Computed values

Calculations on an I-on-Se substitution in α-GeSe with DD-RSH-CAM (remark: this charge state isn't settled) yield a distance from the I atom to its nearest neighbour, Ge (charge +1) of 2.81 Å, a displacement of the I atom from the lattice site (charge +1) of 0.06 Å, a distance from the I atom to its nearest neighbour, Ge (charge -1) of 2.75 Å and a displacement of the I atom from the lattice site (charge -1) of 0.05 Å.